We ran r²SCAN+rVV10 on a lone Pd adatom on stepped Ag(111) at the B step (triangular microfacet) and found that its shortest distance to an Ag atom at the bottom of the step is 2.64 Å, its atoms-in-molecules (Bader) charge at the step foot is -0.23 e and its absolute value of the Hirshfeld magnetic moment at the step's foot is 0.00 μ_B.